Q: What does r2SCAN give for hexagonal Al<sub>2</sub>Ir (space group P-62m, #189)?
A: The density of electronic states g(E) within roughly 0.2 eV on either side of the Fermi level is 0.219 states/eV per atom.